At the DFT (r2SCAN) level, Na substituting for Zr (next to 12 Al, 3 Y and 1 Zr) in YZr3Al8 (P3m1) (1 in 9) shows a substitution energy of 1.50 eV.
According to r²SCAN+rVV10, Na-site Cd in sodium hexatitanate (C2/m) (1 in 4) has a substitution energy of 2.99 eV.
At the r²SCAN-L level, Mn substituting for W in wolframite-type MgWO4 (P2/c) (1 in 4) (remark: doubtful: it includes the strain energy of another functional's geometry) shows a substitution energy of 4.89 eV.
According to mBEEF, Zn-site B (site 1 of 4) in Zn₄Cd₂SeTe₅ (P1) (1 in 8) (remark: doubtful: it includes the strain energy of another functional's geometry) has a substitution energy of 3.54 eV.
According to r²SCAN+D3(BJ)-ATM, Ba substituting for K (8-fold site) in K2P3 (Fddd) (1 in 16) has a substitution energy of -0.52 eV.
At the SevenNet-l3i5 (machine-learned potential) level, Ge-site Pt in Heusler Co₂MnGe (1 in 8) shows a substitution energy of 0.00 eV.
According to LAK, Si-site Ge (site 1 of 3) in GaPt₃Sr₂Si₄ (C222) (1 in 12) (remark: doubtful: it includes the strain energy of another functional's geometry) has a substitution energy of 0.31 eV.
At the r²SCAN+SOC level, Ta substituting for Ti in TiCoPtAl (I-4m2) (1 in 8) (remark: doubtful: it includes the strain energy of another functional's geometry) shows a substitution energy of 1.14 eV.
According to r²SCAN+D3(BJ), Se-site Cl (site 1 of 4) in 4Ha-tantalum diselenide (1 in 24) has a substitution energy of -0.86 eV.
According to hybrid DFT (HSE06), Ni-site Ru in delta-Ni₂Al₃ (1 in 12) has a substitution energy of 0.42 eV.
At the r²SCAN+rVV10 level, Cs-site Ba (5-fold site) in MnCs₃O₃ (P1) (1 in 12) (remark: doubtful: it includes the strain energy of another functional's geometry) shows a substitution energy of -0.68 eV.
At the DFT (PBEsol) level, Pt-site Au in Al₅Pt (I4/mcm) (1 in 4) shows a substitution energy of 1.80 eV.
According to rev-vdW-DF2, vanadium-site Sc in 2H-vanadium disulfide (P6₃/mmc) (1 in 8) has a substitution energy of -0.11 eV.
According to DFT (PBEsol), Hf-site Zr in HfScN₂ (P4/mmm) (1 in 8) has a substitution energy of -0.01 eV.
According to DFT (r2SCAN), Pt substituting for Pd (4-fold site) in Pd3Te4 (I41/amd) (1 in 12) has a substitution energy of 0.11 eV.
At the DFT (LDA) level, As substituting for Se (site 2 of 2) in W2SSe2Te (P3m1) (1 in 8) (remark: doubtful: it includes the strain energy of another functional's geometry) shows a substitution energy of 1.28 eV.